{"formula": "trigonal PtPdCs4C4", "sg": "P-3m1", "case": "cobalt on the palladium site, 1 in 4", "xc": "DFT-HSE06", "remark": "doubtful: the step to a band edge, which was taken from another method's bands, may not hold here", "calculated largest gap near E_F [eV]": 1.185, "calculated occupied-unoccupied gap [eV]": 0.198}
{"formula": "monoclinic HfSSe", "sg": "Pm", "xc": "HSE06@PBE", "calculated largest gap near E_F [eV]": 1.100, "calculated occupied-unoccupied gap [eV]": 1.100}
{"formula": "W3Se5S", "case": "bromine on the selenium site (site 2 of 3) in a sheet, 1 in 20", "xc": "DFT-PBEsol", "calculated largest gap near E_F [eV]": 1.448, "calculated occupied-unoccupied gap [eV]": 0.000}
{"formula": "wolframite InTaO4", "sg": "P2/c", "case": "neutral Cu interstitial, 24-atom cell", "xc": "DFT-r2SCAN", "calculated largest gap near E_F [eV]": 2.302, "calculated occupied-unoccupied gap [eV]": 0.000}
{"formula": "monoclinic YLa5O9", "sg": "Cm", "xc": "DFT-HSE06", "calculated largest gap near E_F [eV]": 5.403, "calculated occupied-unoccupied gap [eV]": 5.403}
{"formula": "TlBiSeTe", "sg": "R3m", "case": "Sb substituting for Te, 1 in 7", "xc": "DFT-r2SCAN", "calculated largest gap near E_F [eV]": 0.445, "calculated occupied-unoccupied gap [eV]": 0.000}
{"formula": "trigonal gallium monophosphide", "sg": "P3m1", "xc": "PBE0", "calculated largest gap near E_F [eV]": 3.088, "calculated occupied-unoccupied gap [eV]": 3.088, "measured": "GaP (F-43m): band gap = 2.27 eV"}
{"formula": "monoclinic HfGeSi4N8", "sg": "Pm", "case": "neutral germanium-on-silicon antisite (site 2 of 4), 42-atom cell", "xc": "PBE0", "calculated largest gap near E_F [eV]": 4.917, "calculated occupied-unoccupied gap [eV]": 4.917}
{"formula": "monoclinic Al2Ga3Sb5", "sg": "Cm", "case": "neutral aluminum-on-gallium antisite (site 3 of 3), 30-atom cell", "xc": "vdW-DF-cx", "calculated largest gap near E_F [eV]": 0.426, "calculated occupied-unoccupied gap [eV]": 0.426, "measured": "Al0.4Ga0.6Sb (alloy, F-43m): band gap = 1.16 eV (300 K, cast ingot, p-type 8.6e17 to 2.8e18 cm-3, optical)"}
{"formula": "trigonal ScGe2SbTe5", "sg": "P3m1", "case": "neutral tellurium vacancy (next to 3 Sc), 36-atom cell", "xc": "rev-vdW-DF2", "remark": "doubtful", "calculated largest gap near E_F [eV]": 0.452}
{"formula": "rhombohedral manganous sulfide", "sg": "R-3m", "case": "neutral interstitial carbon atom, 28-atom cell", "xc": "rSCAN", "calculated largest gap near E_F [eV]": 0.519, "calculated occupied-unoccupied gap [eV]": 0.519}
{"formula": "calcite calcium carbonate", "sg": "R-3c", "case": "neutral oxygen vacancy, 30-atom cell", "xc": "DFT-PBEsol", "calculated largest gap near E_F [eV]": 3.162, "calculated occupied-unoccupied gap [eV]": 3.162}